Calculations on the (11-20) hexagonal Nb3Se3S surface (space group P63/m) with r2SCAN+rVV10 yield a surface formation energy of 1.00 J/m2.
Calculations on Ag3SnP7 (space group P21/m) with HSE06 with spin-orbit coupling where it matters, at 300 K yield a valence-band DOS effective mass m_d* from HSE06 of 1.15 mₑ.
Calculations on trigonal Y3SbTe2 (space group P-3m1) with r2SCAN+rVV10 yield an area-weighted mean surface energy from the Wulff construction of 0.61 J/m2, an area fraction of the dominant facet family in the Wulff shape of 100 %, an equilibrium crystal shape (ECS) flatness of 1.002, a particle elongation (Gibbs–Wulff construction) of 1, a sphericity Ψ of the equilibrium particle shape of 0.81 and a formation energy of a 5-nanometer particle of -1.363 eV atom⁻¹.
Calculations on cubic TaTl3Te4 (space group I-43m) with HSE06 with spin-orbit coupling yield a ΔE_g (smallest vertical gap minus band gap, HSE06 with SOC) of 0.16 eV and an E_g(HSE06) − E_g(HSE06+SOC) of 0.32 eV.
With r2SCAN meta-GGA, we obtain for orthorhombic molybdenum diphosphide (MoP2) (space group Cmc21) a theoretical density of 5.92 g/cm^3, a signed distance to the hull of all other phases (positive above) of -20 meV per atom, a cohesion energy of 4.69 eV atom⁻¹ and a DOS(E_F) of 0.17 per eV per atom.
Calculations on orthorhombic GaFeMn4 (space group Cmmm) with r2SCAN meta-GGA yield a theoretical density of 7.23 g/cm^3, a signed distance to the hull of all other phases (positive above) of 2 meV per atom, a cohesion energy of 3.52 eV atom⁻¹ and a DOS(E_F) of 0.29 per eV per atom.
With r2SCAN meta-GGA, we obtain for inverse spinel Al5LiO8 a total magnetic moment per atom of 0.00 Bohr magnetons per atom.
With r2SCAN, against HSE06's band edges, we obtain for a N-for-O substitution (N_{O}) in rhombohedral IrY3O6 (space group R-3) a depth of the donor charge transition level from the CBM of 2.81 eV, a min(E_T − E_V, E_C − E_T) for the deepest defect level of 1.57 eV and an acceptor transition level of the dopant relative to the valence-band maximum of 1.57 eV.